Computed values

According to r²SCAN + T-matrix and Boltzmann transport, a chromium-on-silicon substitution in 3C-carborundum (1 × 10²⁰ cm⁻³ defects in the +1 charge state, 1 unpaired electron each, excluding scattering by free carriers) (remark: this method missed its lab check on dopants that give free carriers; the defect's scattering is probably a little low; leaves out scattering by the defect's spin or reorientation) has a mean phonon relaxation rate due to defect scattering at 2 THz of 0.13 ns⁻¹, a mean phonon relaxation rate due to defect scattering at 3 THz of 0.75 ns⁻¹, a mean phonon relaxation rate due to defect scattering at 4 THz of 3.0 ns⁻¹, a mean phonon relaxation rate due to defect scattering at 6 THz of 63 ns⁻¹, a mean phonon relaxation rate due to defect scattering at 8 THz of 130 ns⁻¹ and a mean phonon relaxation rate due to defect scattering at 12 THz of 74 ns⁻¹.

According to HSE06 (partly with r²SCAN force constants) + T-matrix and Boltzmann transport, an arsenic-on-selenium substitution in zinc-blende ZnSe (charge state -1, free-carrier scattering neglected, defect concentration 1 × 10²⁰ cm⁻³) (remark: the same calculation in r2SCAN missed its lab check on dopants that give free carriers; the defect's scattering is probably a little low; the change in the bonds probably reaches beyond the atoms calculated) has a mean phonon relaxation rate due to defect scattering at 0.5 THz of 0.0016 ns⁻¹, a mean phonon relaxation rate due to defect scattering at 1 THz of 0.063 ns⁻¹, a mean phonon relaxation rate due to defect scattering at 1.5 THz of 1.4 ns⁻¹, a mean phonon relaxation rate due to defect scattering at 2 THz of 16 ns⁻¹ and a mean phonon relaxation rate due to defect scattering at 3 THz of 15 ns⁻¹.